DFT results

The (110) facet of ZnPdGaO₄ (C2/m) (terminated by a half-occupied layer of Pd, with Zn beneath) was studied in r²SCAN, where its surface energy equals 0.94 J/m².
The (10-11) facet of BaPb3-type YAl₃ (terminated by a half-occupied layer of YAl, with Y beneath) was studied in r²SCAN, where its surface energy equals 1.26 J/m².
Within r²SCAN, the (010) facet of ScPtGa₂ (Cmcm) (Pt-terminated, with 2 Ga beneath) is found to have a surface energy of 1.41 J/m².
The (001) facet of Ba₂TiO₄ (P2₁/c) (Ba-terminated, with O beneath) was studied in r²SCAN, where its surface energy equals 0.65 J/m².
Within r²SCAN, the (21-34) facet of HfNb₃O₆ (R-3) (HfNb₃O₆-terminated, with HfNb₃O₆ beneath) is found to have a surface energy of 1.53 J/m².
Within r²SCAN, the (100) facet of RbF·H₂O (Pnma) (O-terminated, with 2 H beneath) is found to have a surface energy of 0.25 J/m².
Within r²SCAN, the (100) facet of La₂Si₃O₉ (C2/m) (O-terminated, with LaO beneath) is found to have a surface energy of 1.36 J/m².
The (100) facet of YNiAl₄ (Cmcm) (YNiAl₄-terminated, with YNiAl₄ beneath) was studied in r²SCAN, where its surface energy equals 1.54 J/m².
The (110) facet of Mg₁₃Co (C2/m) (Mg-terminated, with Mg, Mg and 2 Mg beneath) was studied in r²SCAN, where its surface energy equals 0.74 J/m².
The (100) facet of Ba₄CaMg (P4/mmm) (terminated by a half-occupied layer of Ba₂Mg, with Ba₂Ca beneath) was studied in r²SCAN, where its surface energy equals 0.45 J/m².
The (112) facet of ordered Sr₀.₈Ca₀.₂Te (I4/mmm) (SrTe-terminated, with SrTe and CaTe beneath) was studied in r2SCAN+rVV10, where its surface energy equals 0.52 J/m².
Within r²SCAN, the (110) facet of SrPd (Cmcm) (Sr-terminated, with Pd beneath) is found to have a surface energy of 0.85 J/m².
Within r2SCAN+rVV10, the (100) facet of ordered ZnSnSb₀.₅As₁.₅ (C2) (terminated by a half-occupied layer of As, with ZnSn beneath) is found to have a surface energy of 0.86 J/m².
The (101) facet of In₄GeSb₂Te (I-42m) (terminated by a half-occupied layer of Te, with In beneath) was studied in r2SCAN+rVV10, where its surface energy equals 0.62 J/m².
Within r²SCAN, the (100) surface of Mn3Co20B6 (Fm-3m) (ending in half a plane of Mn over B) is found to have a surface energy of 2.63 J/m².
The (001) facet of AuInSe₂ (I-42m) (Au-terminated, with 2 Se beneath) was studied in r2SCAN+rVV10, where its surface energy equals 0.20 J/m².
The (100) surface of MnIr8 (I4/mmm) (ending in half a plane of MnIr2 over 3 Ir) was studied in r²SCAN, where its surface energy equals 2.90 J/m².
The (11-2) surface of Sr2WO5 (C2/c) (ending in O over 2 O, 2 O and 2 Sr) was studied in r²SCAN, where its surface energy equals 0.54 J/m².
The (100) facet of Pd₅Al₃ (Pbam) (Pd-terminated, with Al beneath) was studied in r²SCAN, where its surface energy equals 1.68 J/m².
The (001) facet of SrSc₂Se₄ (Pnma) (Se-terminated, with Sr beneath) was studied in r2SCAN+rVV10, where its surface energy equals 0.84 J/m².
Within r²SCAN, the (10-10) facet of YPt₂In (P6₃/mmc) (terminated by a half-occupied layer of In, with YPt₂ beneath) is found to have a surface energy of 1.38 J/m².
The (10-10) facet of MoNiP (P-62m) (Mo-terminated, with P beneath) was studied in r²SCAN, where its surface energy equals 2.21 J/m².
The (001) facet of ZnInGaO₄ (Cmcm) (terminated by a half-occupied layer of InO₂, with ZnGaO₂ beneath) was studied in r²SCAN, where its surface energy equals 1.51 J/m².
Within r2SCAN+rVV10, the (061) facet of CdC₁₀N₂H₈I₂ (Cmmm) (terminated by 2 H (out of CdC₂N₂H₄), with 2 H, a half-occupied layer of C₈I₂, CdC₂N₂H₂ (out of CdC₂N₂H₄) and 2 H beneath) is found to have a surface energy of 0.16 J/m².